Calculated properties

Task: estimate the PET-OMAD-S (machine-learned potential) result for Hf2 Ir1 Si4 Ti1 (Pm, #6).
Answer: lowest optical phonon at the zone centre (negative if imaginary) 70.53 cm⁻¹

Q: What does DFT (r2SCAN) give for layered hexagonal AlN (P63/mmc) (+1.5% biaxial strain in the (10-10) plane, other dimensions held)?
A: The lowest optical phonon at the zone centre (negative if imaginary) is 170.2 cm⁻¹, the mean electronic relative permittivity is 4.366 and the long-wavelength refractive index (mean over directions) is 2.090.
Measurements on unstrained AlN (P63mc) find an electronic permittivity of 4.6. Measurements on unstrained AlN (wurtzite, P63mc) find a refractive index of 2.1 (at 555 nm, 300 K).

Q: What does PBE+D3 give for Al1 Cu1 (P4/mmm, #123) (biaxial ε_∥ = +2.25%, (001) plane)?
A: The lowest optical phonon at the zone centre (negative if imaginary) is 237.8 cm⁻¹.

Q: What does CHGNet 0.3.0 (machine-learned potential) give for Pd3TeO6 (R3) (remark: doubtful: it relaxed to a cell whose proportions differ from the given one's by over 8%)?
A: The lowest optical phonon at the zone centre (negative if imaginary) is 77.64 cm⁻¹.

Task: estimate the PET-OMAD-S (machine-learned potential) result for ordered InP0.5As0.5 (P-4m2, #115) (under uniaxial strain of +3% in the [001] direction).
Answer: lowest optical phonon at the zone centre (negative if imaginary) 61.01 cm⁻¹

Task: estimate the SevenNet-0+D3(BJ) (machine-learned potential) result for Bi1 Sb1 Se1 Te2 (P2_1/m, #11) (biaxial ε_∥ = +0.8%, (010) plane).
Answer: lowest optical phonon at the zone centre (negative if imaginary) 30.04 cm⁻¹

Q: What does revPBE+D3(BJ) give for Se (P3_121, #152) (biaxial ε_∥ = -1.2%, (0001) plane)?
A: The lowest optical phonon at the zone centre (negative if imaginary) is 138.1 cm⁻¹.

Task: estimate the DFT (PBEsol) result for 4H-SiC (P63mc) (+2.4% uniaxial strain along [1-100], other dimensions held).
Answer: lowest optical phonon at the zone centre (negative if imaginary) 186.2 cm⁻¹

Task: estimate the DFT (PBEsol) result for SrFI (P63/mmc).
Answer: lowest optical phonon at the zone centre (negative if imaginary) 53.94 cm⁻¹

Q: What does DFT (PBEsol) give for a sheet of GeSnTe4?
A: The lowest optical phonon at the zone centre (negative if imaginary) is 27.79 cm⁻¹.

Task: estimate the PBE+D3(BJ) result for 2H-TaS2.
Answer: lowest optical phonon at the zone centre (negative if imaginary) 20.35 cm⁻¹

Task: estimate the DFT (PBE) result for Pb1 Si2 (I-4m2, #119).
Answer: lowest optical phonon at the zone centre (negative if imaginary) 39.71 cm⁻¹